DFT results

| Compound | Space group | experimental value | Theory | Remark | Result |
|---|---|---|---|---|---|
| orthorhombic MgPdIn4 | Cmcm | - | r²SCAN | - | formation energy per atom -0.27 eV per atom |
| tetragonal PbO | - | density = 9.2 g/cm³ (litharge) | r2SCAN+rVV10 | - | D_calc 9.34 g/cm3 |
| monoclinic CmMo2O7F | P2/c | - | r²SCAN | - | net magnetisation 0.00 μB per formula unit |
| tetragonal Al4Si | I4/m | - | r²SCAN | metallic, and in good metals electrons carry most of the heat | electronic thermal conductivity κ_e at 300 K estimated using the Wiedemann-Franz law 140 W m⁻¹ K⁻¹; Pugh's ratio B/G 3.37; longitudinal sound velocity 6.60 km/s; shear wave velocity 3.04 km/s; Debye velocity 3.43 km/s; Debye temperature 410 K; minimum lattice thermal conductivity 1.1 W m⁻¹ K⁻¹ |